- F on the O sublattice at the 180° domain boundary on (010) in polar orthorhombic HfO<sub>2</sub> (Pca2_1, No. 29), DW type: tetragonal pattern conserved with no polar-layer offset, charge: +1, defect position in nonpolar parent cell: (0.25, 0.75, 0.25), site: 3-fold O, DW area per defect: 53 Å²: r²SCAN+rVV10 d<sub>min</sub>(F) at the lowest-energy domain-wall site 2.14 Å, AIM charge of F (Bader partitioning) at its optimal site at the domain wall -0.82 e, smallest F bond length, lower-energy domain 2.14 Å, QTAIM (Bader) net charge of F in its favored domain -0.82 e
- F_O at the 180° (100) domain wall in tetragonal PbTiO<sub>3</sub>, coherently strained on SrTiO<sub>3</sub>, defect in the +1 charge state at (0.5, 0.5, 0) of the non-polar reference cell, areal defect density on the wall 1/65 Å⁻²: r²SCAN+rVV10 d<sub>min</sub>(F) at the lowest-energy domain-wall site 2.20 Å, AIM charge of F (Bader partitioning) at its optimal site at the domain wall -0.83 e, smallest F bond length, lower-energy domain 2.00 Å, QTAIM (Bader) net charge of F in its favored domain -0.81 e
- F on the O sublattice at the 180° domain boundary on (010) in polar orthorhombic Hf<sub>0.5</sub>Zr<sub>0.5</sub>O<sub>2</sub> (Pca2_1, No. 29), wall retaining the tetragonal pattern and polar-layer alignment, layer-by-layer cation order along [001], q = +1, defect at reduced coordinates (0.25, 0.75, 0.25) of the nonpolar parent structure, 3-fold oxygen site, 53 Å² of wall per defect: r²SCAN+rVV10 d<sub>min</sub>(F) at the lowest-energy domain-wall site 2.13 Å, AIM charge of F (Bader partitioning) at its optimal site at the domain wall -0.82 e, smallest F bond length, lower-energy domain 2.16 Å, QTAIM (Bader) net charge of F in its favored domain -0.82 e